First-principles data

According to SevenNet-0 (machine-learned potential), RbThCuS3 (Cmcm) has a lowest zone-centre optic mode frequency (negative when imaginary) of 29.84 1/cm.
According to PBEsol, In5GaP6 (P31m) has a lowest zone-centre optic mode frequency (negative when imaginary) of 52.82 1/cm.
At the PET-OMAD-S+D3(BJ) (machine-learned potential) level, In4PAs3 (Cmm2) (+2.4% biaxial strain in the (100) plane) shows a lowest zone-centre optic mode frequency (negative when imaginary) of 48.69 1/cm.
At the PET-OMat-S (machine-learned potential) level, Hf2GeSn (R3m) shows a lowest zone-centre optic mode frequency (negative when imaginary) of 84.10 1/cm.
At the MACE-MPA-0 (machine-learned potential) level, Pt2GeSi (Pmc21) shows a lowest zone-centre optic mode frequency (negative when imaginary) of 11.35 1/cm.
At the PBE level, GeSi2N4 (Imma) (-0.8% biaxial strain in the (001) plane) shows a lowest zone-centre optic mode frequency (negative when imaginary) of 165.7 1/cm.
At the PBEsol level, CaH12O6Br2 (P321) (+0.5% uniaxial strain along [0001]) shows a lowest zone-centre optic mode frequency (negative when imaginary) of 63.20 1/cm, a relative permittivity εr (electronic contribution, averaged over directions) of 2.741, a long-wavelength index of refraction (isotropic average) of 1.655 and a refractive index difference ne − no of -0.052.
According to SevenNet-l3i5 (machine-learned potential), Si3C5 (P-43m) (-2.25% biaxial strain in the (001) plane) has a lowest zone-centre optic mode frequency (negative when imaginary) of 363.2 1/cm.
According to PBEsol, K2SnGeO4 (C2) has a lowest zone-centre optic mode frequency (negative when imaginary) of 43.49 1/cm, a relative permittivity εr (electronic contribution, averaged over directions) of 3.940 and a long-wavelength index of refraction (isotropic average) of 1.985.
At the PET-OMat-S (machine-learned potential) level, MgZnO2 (R-3m) shows a lowest zone-centre optic mode frequency (negative when imaginary) of 152.3 1/cm.
At the PBE+D3(BJ) level, PbF2 (lead fluoride) (Fm-3m) (at 2.5 GPa) shows a lowest zone-centre optic mode frequency (negative when imaginary) of 128.3 1/cm, a relative permittivity εr (electronic contribution, averaged over directions) of 3.340, a long-wavelength index of refraction (isotropic average) of 1.827 and a refractive index difference ne − no of 0.000. As measured, PbF2 (cubic, Fm-3m) at ambient pressure has a refractive index of 1.7415 (single crystal, at 1000 nm). As measured, PbF2 (fluorite, Fm-3m) at ambient pressure has an electronic permittivity of 2.9 (approximate value).
According to PBE, w-boron nitride has a lowest zone-centre optic mode frequency (negative when imaginary) of 471.8 1/cm.
According to rigid-ion Morse (force field), cubic SrTiO3 (Pm-3m) (+3% uniaxial strain along [001], other dimensions held) has a lowest zone-centre optic mode frequency (negative when imaginary) of 154.6 1/cm.
According to MACE-MPA-0 (machine-learned potential), Hf3TiSi4 (Cmmm) has a lowest zone-centre optic mode frequency (negative when imaginary) of 75.88 1/cm.
At the MACE-MPA-0+D3(BJ) (machine-learned potential) level, Y2ScInN4 (P2/m) (-1.5% biaxial strain in the (010) plane, other dimensions held) shows a lowest zone-centre optic mode frequency (negative when imaginary) of 120.3 1/cm.
According to PET-OMat-S (machine-learned potential), TlBiTe2 (R-3m) has a lowest zone-centre optic mode frequency (negative when imaginary) of 34.36 1/cm.
At the rigid-ion Morse (force field) level, Ca2ZrTiO6 (Pmm2) (remark: doubtful: it relaxed to a cell whose proportions differ from the given one's by over 8%) shows a lowest zone-centre optic mode frequency (negative when imaginary) of 24.25 1/cm.
According to PET-OMat-S (machine-learned potential), Sc6GaAlC2 (P4/mmm) has a lowest zone-centre optic mode frequency (negative when imaginary) of 119.7 1/cm.
According to PBE+D3(BJ), HfSiTe (hafnium silicon telluride) (P4/nmm) has a lowest zone-centre optic mode frequency (negative when imaginary) of 72.01 1/cm.
According to PET-OMat-S (machine-learned potential), YAl4BN6 (P3m1) has a lowest zone-centre optic mode frequency (negative when imaginary) of 18.17 1/cm.
According to LDA, LaYO3 (P-3m1) (+3.6% biaxial strain in the (0001) plane) has a lowest zone-centre optic mode frequency (negative when imaginary) of 80.84 1/cm, a relative permittivity εr (electronic contribution, averaged over directions) of 4.831, a long-wavelength index of refraction (isotropic average) of 2.198 and a refractive index difference ne − no of 0.007.
At the LDA level, a sheet of RbI (rubidium iodide) shows a lowest zone-centre optic mode frequency (negative when imaginary) of 19.38 1/cm.
At the MACE-MPA-0 (machine-learned potential) level, RuIrNiAl3 (P4mm) shows a lowest zone-centre optic mode frequency (negative when imaginary) of 97.76 1/cm.
At the MACE-MPA-0 (machine-learned potential) level, TaNbP2 (C2/m) shows a lowest zone-centre optic mode frequency (negative when imaginary) of -86.14 1/cm.